First-principles data

C₂₀H₁₀N₂ (space group P1̄, triclinic), at p = 6 GPa | r²SCAN+D3(BJ) | distance from H to its farthest first-shell neighbor: 1.082 Å | volume change: -19.03 %
C₂₂H₁₇N (space group C2, monoclinic), at p = 4 GPa | HSE06+D3 | distance from H to its farthest first-shell neighbor: 1.080 Å | volume change: -16.39 %